a bilayer of BiTeI (Te-Bi-I from the bottom) on BiTeI (I-Bi-Te from the bottom) in AcB AcB stacking, sites lettered from the bottom, anions in capitals; HSE06 on r²SCAN+rVV10 geometries (remark: not checked against measurements); proportion of the valence-band-edge state localised in layer 1 from the bottom 50 %; proportion of the valence-band-edge state localised in layer 2 from the bottom 50 %; layer-resolved CBM weight (layer 1, numbered bottom to top) 50 %; layer-resolved CBM weight (layer 2, numbered bottom to top) 50 %
Hf(NH2)Br3(a) → HfBr3(a) + NH2(a), HfN(100), Hf/N termination; r²SCAN+rVV10//rev-vdW-DF2 (remark: this method puts whole depositions too far uphill); reaction energy for separately adsorbed reactants and products 1.28 eV
ZnTe (space group F-43m), S on Te's site at the Te core of the 30° Shockley partial, Burgers vector 1/6⟨112⟩, line along ⟨110⟩, glide plane (111), lowest core structure found, one defect per 17.3 Å of line; r2SCAN; nearest-neighbour distance of S in the bulk, charge state 0 2.41 angstrom; net charge on the sulfur atom from Löwdin population analysis, for the bulk defect with total charge 0 -1.06 e; bulk defect relaxation volume (q = 0) -20.6 Å3
Cl on O's site in amorphous In-Ga-Zn oxide (In:Ga:Zn = 1:1:2), at an O site originally bonded to Zn at 1.97 Å, Zn at 2.07 Å, In at 2.13 Å, In at 2.29 Å; HSE06 (remark: a learned potential made the glass; not checked against measurements; one site in one model); Fermi level, counted upwards from the conduction band minimum, at which the ion takes two electrons and parts into a neutral O vacancy and a distant ion (charge +1) 0.56 eV
gas-phase reaction CrO2Cl2 + (CH3)3CNH2 → CrO2((CH3)3CNH)Cl + HCl; transition-state theory with Eckart tunneling on r²SCAN-D4//ωB97X-D3(BJ) (remark: the same calculation in ωB97M-V missed its lab check on rates); log₁₀ of the second-order rate constant (cm³ molecule⁻¹ s⁻¹) in the infinite-pressure limit at 100 °C -19.3; log₁₀ of the second-order rate constant (cm³ molecule⁻¹ s⁻¹) in the infinite-pressure limit at 200 °C -18.5; log₁₀ of the second-order rate constant (cm³ molecule⁻¹ s⁻¹) in the infinite-pressure limit at 300 °C -17.9; log₁₀ of the second-order rate constant (cm³ molecule⁻¹ s⁻¹) in the infinite-pressure limit at 400 °C -17.5
amorphous Ga-Zn-O with Ga:Zn = 1:1, Zn atom (bonded to 5 O; to 4 O without the defect; 2.72 Å from the defect) at interstitial H (charge -1; as a hydroxyl; nearest metals Zn at 2.4 Å, Ga at 2.5 Å, Ga at 2.6 Å, Zn at 2.7 Å and Ga at 3.0 Å); r2SCAN (remark: not checked against measurements; a learned potential made the glass; metals trap two of the electrons; includes a lasting rearrangement of the glass; without the cell's charged background, about 0.2 eV higher per unit of positive charge; with the core hole its sign may differ); initial-state Zn 1s binding energy relative to the average for zinc in the defect-free film -0.12 eV; initial-state Zn 1s core-level binding energy shift relative to the same atom in the defect-free structure -0.54 eV
GaS (space group P63/mmc, no. 194), isostructural with β-GaS; optB88-vdW; unit cell dimension a 3.631 angstrom; lattice constant c 15.621 angstrom
amorphous In-Zn oxide (In:Zn = 5:1), In atom (bonded to 5 O; to 6 O without the defect; 2.71 Å from the defect) at interstitial H (charge -1; as H on metal; nearest metals In at 1.7 Å, In at 1.8 Å, In at 2.7 Å, Zn at 3.4 Å and Zn at 3.6 Å); r2SCAN (remark: not checked against measurements; a learned potential made the glass; usually not the lowest form at this charge; without the cell's charged background, about 0.2 eV higher per unit of positive charge; with the core hole its sign may differ); initial-state In 1s binding energy relative to the average for indium in the defect-free film 0.24 eV; initial-state In 1s core-level binding energy shift relative to the same atom in the defect-free structure -0.19 eV
hydroxyl-covered (0001) face of alpha-Al2O3 with 15.3 bridged OH groups/nm², band of the symmetric Si-C stretch of CH3 bonded to Si (one mode per cell) at the reacting site before the step O-SiMe3* + Al2Me6 → O-Al2Me5* + SiMe4 (earlier: SiMe3(NMe2) binds at O-H and loses NMe2 as HNMe2), cell area 1.4 nm²; PBEsol (remark: such values missed their lab check in r2SCAN+rVV10); harmonic wavenumber 622 cm^-1
beta-Si3N4 (10-10) (clean surface), C atom (bonded to 2 H, C and O) of intact adsorbed EtOH, adsorbed at a surface density of 0.76 × 10¹⁴ per cm²; PBEsol ΔSCF on r²SCAN+rVV10 geometries (remark: its lab check passed, but had no case like this; a bond of the surface opens; less sure, as electrons probably drifted into a level that the hole pulls down); C 1s core ionization energy (relative to the vacuum level of the surface with no adsorbate, calibrated using one experimental peak) 293.84 eV
reaction WH2Cp2(g) + 5 HCHO(g) → W(s) + 5 C2H2(g) + 5 CO(g) + 6 H2(g); ωB97M-V with measured sublimation enthalpies (remark: this method missed its lab check); ΔH(298 K) of reaction 9.34 eV
hydroxylated anatase TiO2(001) surface (4.7 terminal OH/nm²), C atom (in C2H7O3Ti; bonded to 3 H and O; one of 2 alike) of the adsorbed product of the step O-Ti(OMe)3* + H2O → O-Ti(OH)(OMe)2* + MeOH (earlier: Ti(OMe)4 monomer binds at O-H and loses OMe as MeOH), adsorbed at a surface density of 0.78 × 10¹⁴ per cm²; PBEsol ΔSCF on r²SCAN+rVV10 geometries (remark: not checked against measurements; the real surface's full reconstruction is left out; the product may have lower forms); core-level C 1s binding-energy shift (relative to C bonded to 3 H and O in gaseous Ti(OMe)4) -0.37 eV
initially clean Mo(110) surface with F at a coverage of 21.5 × 10¹⁴ cm⁻², recoil ejection of F from the surface, momentum imparted along the outward normal to the topmost atom, F, held to the surface by 1 F-Mo bond, 0.84 nm² surface cell at 0 K; r2SCAN (remark: this method missed its lab check on differences between elements' cohesive energies); neutral F removal energy at frozen geometry 5.26 eV
GaN (space group P63mc, no. 186), knocked-on nitrogen atom, wurtzite phase, primary knock-on atom with 4 Ga nearest neighbors, 192-atom simulation cell, T = 0 K, initial velocity ~3° from antiparallel to the vector to one of them, 68° from the vector to a nearest neighbor and 107° from the c-axis, aimed 1.4 Å wide of the N atom 4.3 Å ahead, one 17.2 eV recoil event; RPBE on r²SCAN geometries (remark: not checked against measurements); maximum potential energy along the trajectory relative to the perfect crystal 13.26 eV
a regular Si-N bond near the interface of nitrided SiO2 on the polar faces of 4H-SiC, 1.6 Å into the amorphous SiO2 from interface 1, the Si face, (0001), of 4H-SiC against nitrided SiO2, total charge 0, reaction: Si-N + H2O → Si-OH + H-N; RPBE + transition-state theory with a kT/h prefactor (remark: one path at one site in one model; may include a change elsewhere in the stack; not checked against measurements); log10 of the forward rate constant (s⁻¹) from the ZPE-corrected barrier at 125 °C -4.6; log10 of the forward rate constant (s⁻¹) from the ZPE-corrected barrier at 400 °C 2.8; log10 k_−1 (k_−1 in s⁻¹, reverse step, ZPE-corrected) at 125 °C 3.2; log10 k_−1 (k_−1 in s⁻¹, reverse step, ZPE-corrected) at 400 °C 7.4
ordered Hf0.5Zr0.5O2 (space group Pc, no. 7), La-La pair (La_Hf–La_Zr), polar orthorhombic phase, Hf and Zr in alternate (001) planes, charge -1, spin 1/2, about C1 symmetry, nucleus: O with 2 Hf at 2.14 to 2.21 Å, 1 O at 2.26 Å and 1 Zr at 2.26 Å, with the most spin; HSE06 (remark: this charge is never the stable one; the defect's images may have set the spin's place); smallest-magnitude principal value of the ¹⁷O hyperfine tensor 27.2 MHz; ¹⁷O HFC principal value Aii (second largest in magnitude) 28.6 MHz; principal component of A(¹⁷O) with the largest absolute value -237 MHz; core spin-polarisation contribution to A_iso(¹⁷O) 76.0 MHz
the reaction SiHCl3* → SiHCl2* + Cl* on Ni/Si-terminated NiSi(111) precovered with 1.9 (EtCp) per nm², 1.54 nm² cell; RPBE//rev-vdW-DF2 (remark: not checked against measurements); reaction energy for separately adsorbed reactants and products -1.39 eV
hydroxylated monoclinic HfO2 (-111) facet with 2.3 terminal OH and 2.3 μ-OH groups per nm², C atom (in C7H12NOZr; bonded to H, 2 C and Zr; one of 5 alike) of the adsorbed product of the step O-Zr(C5H5)(NMe2)2* + H2O → O-Zr(C5H5)(NMe2)(OH)* + HNMe2 (earlier: ZrCp(NMe2)3 binds at O-H and loses NMe2 as HNMe2), adsorbed at a surface density of 0.76 × 10¹⁴ per cm²; HSE06 ΔSCF on r²SCAN+rVV10 geometries (remark: not checked against measurements; the product may have lower forms); core-level C 1s binding-energy shift relative to C bonded to H, 2 C and Zr in gaseous ZrCp(NMe2)3 0.06 eV
Cu2Al3 (space group P-3m1, no. 164), freestanding 2.91 nm (10-10) film, thickness 25 atomic layers, two Al-terminated surfaces, T = 300 K, I ∥ [1-210], resolved by atomic-sphere weights; r2SCAN; G_surf/G_total (ballistic, surface states having over 75% of their weight within 5 Å of the surface) 9 %
reaction Ru(cymene)(chd)* + O* → Ru(cymene)* + cyclo[CH(O)CH2CH2CHCHCH]* on Ru(0001) precovered with 7.5 O per nm², 1.59 nm² cell, chd: 1,3-cyclohexadiene, cymene: p-cymene; harmonic transition-state theory on r²SCAN+rVV10//rev-vdW-DF2 (remark: the same calculation in rev-vdW-DF2 missed its lab check on clean surfaces' barriers; includes a transfer of charge that depends on the cell, and is probably overstated; the path may rise further; only an estimate, as no saddle converged; may be too fast, as any rise to the separated fragments isn't counted); base-10 logarithm of the per-site forward rate constant in s⁻¹ at 200 °C and unit coverages -2.1; base-10 logarithm of the per-site forward rate constant in s⁻¹ at 300 °C and unit coverages 0.6; base-10 logarithm of the per-site forward rate constant in s⁻¹ at 400 °C and unit coverages 2.4
one H atom captured in an O vacancy in a-AlSnZnO_x (Al:Sn:Zn = 1:2:4), q = 0, H–Zn = 1.79 Å, H–Sn = 1.87 Å, nearest O at 2.52 Å from H; r2SCAN (remark: a learned potential made the glass); net charge on H by Bader partitioning -0.44 e
amorphous Ga-Zn-O with Ga:Zn = 5:1, O atom (bonded to 2 Ga and 1 Zn at 1.83 to 1.91 Å), pristine structure from quench run 3; r2SCAN (remark: such values missed their lab check; a learned potential made the glass); C_Q (e²qQ/h) of ¹⁷O 4.51 MHz; electric field gradient asymmetry parameter 0.38
gaseous butanethiol (BuSH), C atom (bonded to 3 H and C), gas phase, single molecule; all-electron r²SCAN ΔSCF on r²SCAN+rVV10 geometries; C 1s BE shift from C with 4 bonded H neighbors in CH4 vapor -0.20 eV
CoCp(CO)2 adsorbed on Si-terminated CoSi2(111) precovered with 3.4 (Cp) per nm², surface cell area 1.49 nm²; rev-vdW-DF2 (remark: the search may have missed a lower arrangement of the layer); maximum Co-C bond length within the adsorbate 2.11 angstrom; longest C-C bond length in the adsorbate 1.45 angstrom; length of the C–O bond in the adsorbed state 1.16 angstrom
hexagonal La2O3 (space group P-3m1, no. 164), Fe on the La site, charge +3, spin 2, about C1 symmetry, nucleus: La with 7 O at 2.31 to 2.71 Å, 6.01 Å from the atom with the most spin; HSE06 (remark: hardly checked against measurements for such a metal; this charge is never the stable one; a lower, rearranged state exists; the isotropic part lacks core polarization); smallest-magnitude principal value of the HFC tensor A(¹³⁹La) -6.42 MHz; ¹³⁹La A-tensor principal component (intermediate in magnitude) -6.45 MHz; eigenvalue of the ¹³⁹La hyperfine interaction tensor with the largest absolute value 18.8 MHz
scission of surface-bound IrH(PF3)4 into surface-bound IrH(PF3)3 and PF3 on Ir(111) predosed with O to 5.0 atoms/nm², surface cell area 1.61 nm²; optB88-vdW//rev-vdW-DF2 (remark: the same calculation in rev-vdW-DF2 missed its lab check on clean surfaces' barriers; any barrier to entering the layer is left out; the saddle is mainly another motion than the bond's breaking); transition-state level on the energy profile, with the gas-phase reactant as zero -0.06 eV
4H-SiC (space group P63mc), Si on C's site next to Ti on Si's site, 4H polytype, charge -1, spin 1/2, on the quasi-cubic site of C and the quasi-cubic site of Si, about Cs symmetry, nucleus: C with 4 Si at 1.92 to 1.97 Å and 1 Ti at 2.36 Å, 2.36 Å from the atom with the most spin; r²SCAN on HSE06 geometries (remark: a mean over unlike nuclei or directions); Voronoi spin population of the atom 0.037 electrons
bare silicon (001) surface with a 2×1 reconstruction, band of the Ge-B stretch of BH2 bonded to two Ge (the lower in wavenumber of 2 such; one mode per cell) at the reacting site after the step BH3(g) → BH2* + H* (at the two atoms of one dimer (bare Ge and bare Ge)), cell area 2.4 nm²; PBEsol (remark: not checked against measurements; the product may have lower forms; rough, from few k-points); IR intensity per cell summed over both in-plane directions 17 km/mol
amorphous Ga2O3, O atom (bonded to 3 Ga; 3.11 Å from the defect) at interstitial H (charge -1; as H on metal; nearest metals Ga at 1.5 Å, Ga at 2.4 Å, Ga at 3.1 Å, Ga at 3.2 Å and Ga at 3.3 Å); LAK on r²SCAN geometries (remark: such values missed their lab check; a learned potential made the glass; usually not the lowest form at this charge); C_Q (e²qQ/h) of ¹⁷O 4.83 MHz
(Zn, Ge)-codoped AlN in the rocksalt structure (8.33% and 8.33% of cation sites, respectively), zero external stress, random alloy modelled by one Al40Zn4Ge4N48 SQS; r²SCAN+rVV10; mean Bader charge on Al atoms 2.54 e; mean Bader charge on Ge atoms 2.19 e; mean Bader charge on Zn atoms 1.22 e; mean Bader charge on N atoms -2.40 e
non-crystalline In–Ga–Zn oxide with [In]:[Ga]:[Zn] = 2:3:1, O atom (bonded to 2 In and 1 Ga; to 2 In and 2 Ga without the defect; 2.44 Å from the defect) at an O vacancy holding two H (charge 0; as two H on metals; the missing O was bonded to 2 In and 2 Ga; nearest metals Ga at 2.2 Å, In at 2.3 Å, In at 2.4 Å, Ga at 2.5 Å and In at 3.4 Å); r2SCAN (remark: not checked against measurements; a learned potential made the glass; with the core hole its sign may differ); initial-state O 1s binding energy relative to the average for oxygen in the defect-free film 0.20 eV; initial-state O 1s core-level binding energy shift relative to the same atom in the defect-free structure -0.27 eV
hafnium impurity at the CSL Σ5 (210)[001] symmetric tilt boundary in fcc rhodium, solute at the Rh site with the most free volume, 1 atom per 0.81 nm²; r2SCAN (remark: this method missed its lab check); segregation energy ΔE_seg from a bulk Rh substitutional site (negative if bound) -0.45 eV